Computed values

crystal; space group; system; method; result
lanthanum gallium selenide LaGaSe2; R-3m; -; r2SCAN meta-GGA; atomic volume 29.7 Å³/atom
BeP2; C2/c; -; r²SCAN+rVV10; calculated band gap 1.02 eV
lanthanum ruthenium rhodium boride La2RuRh4B4; Fmmm; -; r2SCAN meta-GGA; bulk modulus K 191 GPa
Ti4ZnBi2; I4/mcm; -; r²SCAN+rVV10; bulk modulus K 83 GPa
CaGe3Se4; R3m; (11-20) face; r2SCAN meta-GGA; specific surface energy 0.29 J/m^2
Nb2Co3Ga; P63/mmc; (11-20) surface; r2SCAN meta-GGA; specific surface energy 2.45 J/m^2
indium tin telluride InSnTe2; R-3m; -; DFT-LDA; "density ρ 6.92 g/cc; E_hull (compound itself excluded from the hull) 15 meV/atom; D(E_F) 0.46 per eV per atom"
Pd5Si2; C2/c; -; isotropic Eliashberg theory in r²SCAN; isotropic Eliashberg T_c (r2SCAN) 0.1 K
lithium nickel tin oxide Li5Ni5Sn2O12; C2; -; HSE06, on the structure from r²SCAN+U; ε_∞ 4.59
Zn4Se3S; P-43m; temperature: 600, bands: hse06, carriers: holes, doping: 19; AMSET without the carriers' screening of phonons (r²SCAN's bands fitted to HSE06's, with spin-orbit coupling); "AMSET-calculated hole mobility μ_h at 600 K 15 cm2/V·s; μ_h (AMSET, 600 K, second-best axis) 15 cm2/V·s; fraction of hole scattering due to polar phonons in the pure crystal at 600 K 95 %; inverse hole lifetime due to polar phonons in the impurity-free crystal at 600 K 148.0 per ps; hole mobility at p = 10¹⁹ cm⁻³ and 600 K (AMSET) 13 cm2/V·s; hole conductivity σ_p from AMSET (10¹⁹ holes/cm³, 600 K) 20 S/cm"
MgZn3Te4; I-42m; gap: own, wavelength: 589, thickness: 500; r²SCAN with independent particles and r²SCANh's gap; "polarization anisotropy of the absorption onset 0.00 eV; optical absorption coefficient α at 589 nm 0.00 per μm; theoretical maximum solar cell efficiency for a film 500 nm thick 11.0 %; electronic contribution to the relative permittivity at the independent-particle level 6.62"
cobalt nickel silicide CoNiSi; Pnma; (101) face; r2SCAN meta-GGA; specific surface energy 2.10 J/m^2